Computed values

SnIrSSe3 (Pm) by r2SCAN+rVV10 => mean distance from the Ir site to its 6 nearest neighbours 2.457 Å
Ir3RbO6 (C2/m) by PBEsol => mean distance from the Ir site to its 6 nearest neighbours 2.030 Å